Simulation summary

Q: What does r²SCAN+rVV10 give for triclinic Al<sub>5</sub>As<sub>7</sub>TiZn in P1, No. 1?
A: The modulus of rigidity is 32 GPa and the Young modulus is 84 GPa.

Task: estimate the r²SCAN+D4 result for CdI2-type hafnium ditelluride.
Answer: modulus of rigidity 19 GPa and Young modulus 45 GPa

Q: What does r²SCAN+rVV10 give for orthorhombic Al<sub>2</sub>BaSe<sub>4</sub> in Cccm, No. 66?
A: The modulus of rigidity is 19 GPa and the Young modulus is 49 GPa.

Q: What does DFT (r2SCAN) give for CuSi2P3 in Cc?
A: The modulus of rigidity is 66 GPa and the Young modulus is 164 GPa.

Task: estimate the DFT (r2SCAN) result for BaAgCuSiSe4 in I-4.
Answer: modulus of rigidity 15 GPa and Young modulus 41 GPa

Q: What does r²SCAN+U give for monoclinic Br<sub>6</sub>Rb<sub>2</sub>U in P2<sub>1</sub>/c, No. 14?
A: The modulus of rigidity is 3 GPa and the Young modulus is 7 GPa.

Q: What does r²SCAN+U give for NaCrV4O12 in P-1?
A: The modulus of rigidity is 48 GPa and the Young modulus is 119 GPa.

Q: What does r²SCAN+U give for monoclinic CrFeO<sub>5</sub>P in C2/c, No. 15?
A: The modulus of rigidity is 83 GPa and the Young modulus is 212 GPa.

Q: What does DFT (r2SCAN) give for monoclinic Ca<sub>2</sub>GaZn in P2<sub>1</sub>/m, No. 11?
A: The modulus of rigidity is 22 GPa and the Young modulus is 55 GPa.

Task: estimate the DFT (r2SCAN) result for Pt4Cu3Ga in I4/mmm.
Answer: modulus of rigidity 69 GPa and Young modulus 187 GPa

Q: What does DFT (r2SCAN) give for rhombohedral O<sub>3</sub>ScTl in R3c, No. 161?
A: The modulus of rigidity is 63 GPa and the Young modulus is 167 GPa.

Task: estimate the DFT (r2SCAN) result for cubic C<sub>4</sub>HfTa<sub>3</sub> in Pm-3m, No. 221.
Answer: modulus of rigidity 228 GPa and Young modulus 551 GPa

Task: estimate the r²SCAN+rVV10 result for tetragonal F<sub>6</sub>NaPa in P4<sub>2</sub>/m, No. 84.
Answer: modulus of rigidity 23 GPa and Young modulus 60 GPa

Task: estimate the DFT (r2SCAN) result for rhombohedral Ni<sub>2</sub>Pd<sub>2</sub>Pt in R-3m, No. 166.
Answer: modulus of rigidity 83 GPa and Young modulus 218 GPa

Q: What does DFT (r2SCAN) give for beta-dicalcium silicate in P2<sub>1</sub>/c, No. 14?
A: The modulus of rigidity is 56 GPa and the Young modulus is 145 GPa.
Experiment gives Ca2SiO4 (phase not stated) a Young's modulus of 140 GPa.

Task: estimate the DFT (r2SCAN) result for rhombohedral In<sub>3</sub>N<sub>13</sub>P<sub>6</sub> in R3m, No. 160.
Answer: modulus of rigidity 78 GPa and Young modulus 198 GPa